Calculated properties

Compound	Symmetry	Theory	Result
monoclinic AsTeSe₃	No. 11	r2SCAN+rVV10, with independent particles	film's extinction coefficient k at 193 nm 1.31; film's refractive index n at 193 nm 1.11
tetragonal AuTl₃Bi	No. 136	r2SCAN, with independent particles	film's extinction coefficient k at 193 nm 1.68; film's refractive index n at 193 nm 0.75; thickness for an optical density of 3 at 193 nm 69 nm
orthorhombic SmIrSb	No. 62	r2SCAN+rVV10, with independent particles	film's extinction coefficient k at 193 nm 2.04; film's refractive index n at 193 nm 2.14; thickness for an optical density of 3 at 193 nm 51 nm
tetragonal Na₂Ga₅Ge₃	No. 115	r2SCAN, with independent particles	film's extinction coefficient k at 193 nm 2.24; film's refractive index n at 193 nm 0.51
trigonal GeAs₄S₇	No. 164	r2SCAN with the gap of HSE06, with independent particles	film's extinction coefficient k at 193 nm 1.94; film's refractive index n at 193 nm 0.90
Tm3PbC	Pm-3m	r2SCAN, with independent particles	film's extinction coefficient k at 193 nm 1.83; film's refractive index n at 193 nm 0.89
rhombohedral Y₅Zr₃N₈	No. 166	r2SCAN, with independent particles	film's extinction coefficient k at 193 nm 1.27; film's refractive index n at 193 nm 2.62; thickness for an optical density of 3 at 193 nm 81 nm
Fe2TiSi	Fm-3m	r2SCAN+rVV10 with the gap of HSE06, with independent particles	film's extinction coefficient k at 193 nm 3.15; film's refractive index n at 193 nm 1.79
double perovskite Ba₂MnReO₆	-	r2SCAN, with independent particles	film's extinction coefficient k at 193 nm 0.54; film's refractive index n at 193 nm 2.01
orthorhombic HoCd₃Pb	No. 65	r2SCAN, with independent particles	film's extinction coefficient k at 193 nm 1.89; film's refractive index n at 193 nm 0.71
trigonal MnFe₄Ga	No. 156	r2SCAN, with independent particles	film's extinction coefficient k at 193 nm 1.52; film's refractive index n at 193 nm 1.54
Sc2GeO5	C2/c	r2SCAN with the gap of HSE06, with independent particles	film's extinction coefficient k at 193 nm 0.04; film's refractive index n at 193 nm 2.44
orthorhombic CsGdSiS₄	No. 19	r2SCAN with the gap of HSE06, with independent particles	film's extinction coefficient k at 193 nm 1.01; film's refractive index n at 193 nm 2.67
rhombohedral Tb₂CoOs₃	No. 166	r2SCAN, with independent particles	film's extinction coefficient k at 193 nm 2.10; film's refractive index n at 193 nm 1.55; thickness for an optical density of 3 at 193 nm 52 nm
monoclinic Ho₂Al₃Si₂	No. 12	r2SCAN, with independent particles	film's extinction coefficient k at 193 nm 2.44; film's refractive index n at 193 nm 0.98; thickness for an optical density of 3 at 193 nm 46 nm
inverse spinel NiFe₂O₄	No. 91	r2SCAN+U with the gap of HSE06, with independent particles	film's extinction coefficient k at 193 nm 1.34; film's refractive index n at 193 nm 2.04
tetragonal TiNi₆Si	No. 123	r2SCAN, with independent particles	film's extinction coefficient k at 193 nm 1.93; film's refractive index n at 193 nm 1.41
orthorhombic Pd₅ZnAl₂	No. 55	r2SCAN+rVV10, with independent particles	film's extinction coefficient k at 193 nm 1.49; film's refractive index n at 193 nm 1.65; thickness for an optical density of 3 at 193 nm 73 nm
orthorhombic Tb₂AlGe₃	No. 62	r2SCAN, with independent particles	film's extinction coefficient k at 193 nm 2.38; film's refractive index n at 193 nm 1.20
cubic BSb	-	r2SCAN with the gap of HSE06, with independent particles	film's extinction coefficient k at 193 nm 3.21; film's refractive index n at 193 nm 2.26; thickness for an optical density of 3 at 193 nm 32 nm
orthorhombic HoFeO₃	-	r2SCAN+U with the gap of HSE06, with independent particles	film's extinction coefficient k at 193 nm 0.79; film's refractive index n at 193 nm 1.89
La3HgO	Imma	r2SCAN, with independent particles	film's extinction coefficient k at 193 nm 1.49; film's refractive index n at 193 nm 1.13; thickness for an optical density of 3 at 193 nm 75 nm
tetragonal TiNi₆Cu	No. 123	r2SCAN, with independent particles	film's extinction coefficient k at 193 nm 1.87; film's refractive index n at 193 nm 1.07
monoclinic Ca₄Au	No. 12	r2SCAN, with independent particles	film's extinction coefficient k at 193 nm 1.41; film's refractive index n at 193 nm 0.96; thickness for an optical density of 3 at 193 nm 80 nm
Ni2CuSi4	R-3m	r2SCAN, with independent particles	film's extinction coefficient k at 193 nm 2.57; film's refractive index n at 193 nm 1.64
cubic Pd₅Se₈	No. 216	r2SCAN+rVV10, with independent particles	film's extinction coefficient k at 193 nm 0.96; film's refractive index n at 193 nm 1.90
K2Cu3Ge5O14	P-1	r2SCAN+U with the gap of HSE06, with independent particles	film's extinction coefficient k at 193 nm 0.35; film's refractive index n at 193 nm 1.93
tetragonal Cr₂Ru	No. 139	r2SCAN, with independent particles	film's extinction coefficient k at 193 nm 2.67; film's refractive index n at 193 nm 0.96; thickness for an optical density of 3 at 193 nm 42 nm
KNd3Te4	P63/mmc	r2SCAN+rVV10, with independent particles	film's extinction coefficient k at 193 nm 1.76; film's refractive index n at 193 nm 1.77
cubic La₃TiO	No. 221	r2SCAN, with independent particles	film's extinction coefficient k at 193 nm 1.23; film's refractive index n at 193 nm 1.12
DyAs	Fm-3m	r2SCAN, with independent particles	film's extinction coefficient k at 193 nm 2.25; film's refractive index n at 193 nm 1.76
tetragonal AuSn₃Se₂	No. 139	r2SCAN+rVV10, with independent particles	film's extinction coefficient k at 193 nm 1.68; film's refractive index n at 193 nm 0.92